DFT results

With DFT-PBEsol, we obtain for ordered Hf0.5Ti0.5Ge (010) (space group Amm2) (t_film = 3.8 Å) a density of states N(E) averaged over approximately E_F ± 0.2 eV of 1.129 states/eV per atom.
Calculations on cobalt(II) titanate (0001) (space group R-3) (t_film = 4.6 Å) with DFT-PBEsol yield a density of states N(E) averaged over approximately E_F ± 0.2 eV of 0.429 states/eV per atom, a spin polarisation of the electronic states near the Fermi level of -100 % and a largest single-site spin moment (m_max) of 2.241 μB.
With PW91, we obtain for GST124 (10-11) (space group R-3m) (t_film = 3.7 Å) a density of states N(E) averaged over approximately E_F ± 0.2 eV of 0.501 states/eV per atom.
Calculations on a (11-20) film of CaAl2Si2 (about 8 Å thick, with Y for the outermost Ca) with WC yield a density of states N(E) averaged over approximately E_F ± 0.2 eV of 0.462 states/eV per atom.
With PBE+D3(BJ), we obtain for an atomically thin sheet of InPN2 (space group P3m1) (number of layers: 1) a density of states N(E) averaged over approximately E_F ± 0.2 eV of 0.211 states/eV per atom.
Calculations on the (001) surface of VW2Si6 (space group Fmmm) (6.8 Å film) with WC yield a density of states N(E) averaged over approximately E_F ± 0.2 eV of 0.734 states/eV per atom.
With DFT (LDA), we obtain for SnSi2CGe2 (space group Cm) a density of states N(E) averaged over approximately E_F ± 0.2 eV of 0.165 states/eV per atom.
With revPBE, we obtain for CuCoO4 (100) (space group Cmmm) (t_film = 6.0 Å) (remark: doubtful: the run may have ended in a false, metastable or unconverged electronic or spin state) a density of states N(E) averaged over approximately E_F ± 0.2 eV of 0.793 states/eV per atom, a spin polarisation of the electronic states near the Fermi level of 30.88 % and a largest single-site spin moment (m_max) of 1.167 μB.